Calculated properties

Within r²SCAN+rVV10, ZrReS2Te2 (space group P-6m2) (at 0.5 GPa) is found to have an electronic density of states near the Fermi level (within about 0.2 eV) of 0.911 states/eV per atom.
Within DFT-PBEsol, ordered Ta0.5Nb0.5Ir (space group P4/mmm) (ε_biax = -0.8% in the (001) plane) is found to have an electronic density of states near the Fermi level (within about 0.2 eV) of 0.783 states/eV per atom, an elastic strain energy of 2.985 meV atom⁻¹ and an average of the two in-plane principal stresses (tension taken as positive) of -3.538 GPa.
Within LDA (VWN), CrMoN2 (space group Pmm2) is found to have an electronic density of states near the Fermi level (within about 0.2 eV) of 0.610 states/eV per atom and an average Fermi velocity of 3.594 10⁵ m/s.
ScRh5 (space group P6/mmm) was studied in DFT-PBEsol, where its electronic density of states near the Fermi level (within about 0.2 eV) equals 1.363 states/eV per atom.
Within DFT (LDA), LaRh2Ge2 (space group I4/mmm) is found to have an electronic density of states near the Fermi level (within about 0.2 eV) of 0.527 states/eV per atom.
Within DFT-PBEsol, ordered Cd0.6Zn0.4S (space group I4/mmm) (remark: doubtful) is found to have an electronic density of states near the Fermi level (within about 0.2 eV) of 0.097 states/eV per atom.
Within DFT (LDA), ordered PbGe0.25Sn0.75 (space group P2) is found to have an electronic density of states near the Fermi level (within about 0.2 eV) of 0.179 states/eV per atom.
Within DFT (LDA), TaReS2Se2 (space group P-6m2) is found to have an electronic density of states near the Fermi level (within about 0.2 eV) of 0.706 states/eV per atom.
Au3Ag5 (space group Pm) (-1% [100] uniaxial strain) was studied in DFT-PBEsol, where its electronic density of states near the Fermi level (within about 0.2 eV) equals 0.276 states/eV per atom, its elastic strain energy equals 0.424 meV atom⁻¹ and its uniaxial tensile stress (negative in compression) equals -0.814 GPa.
Within MS2, W6CoCu (space group Pm-3) (remark: doubtful: the average over energy may be far from the value at the Fermi level itself, and can even change the other way) is found to have an electronic density of states near the Fermi level (within about 0.2 eV) of 0.729 states/eV per atom.
ScCd2NbO6 (space group P4/mmm) was studied in PBE+U (remark: doubtful), where its electronic density of states near the Fermi level (within about 0.2 eV) equals 0.034 states/eV per atom.
BiSbSeTe2 (space group Imm2) was studied in DFT-PBE, where its electronic density of states near the Fermi level (within about 0.2 eV) equals 0.647 states/eV per atom.